Simulation summary

According to r2SCAN meta-GGA, tetragonal LuTiSn (I4/mmm, tetragonal) has a ΔE_f of -0.57 eV atom⁻¹.
At the HSE06 hybrid DFT level, tetragonal Tl2HgTiSe4 (I-42m, tetragonal) shows a calculated E_g^dir of 1.95 eV.
According to r2SCAN+rVV10, monoclinic LaNI (C2/m, monoclinic) has a magnetic moment of 0.00 μB/atom.
At the HSE06 hybrid DFT level, tetragonal KGaO2 (P41212, tetragonal) shows a calculated band-gap energy of 4.84 eV.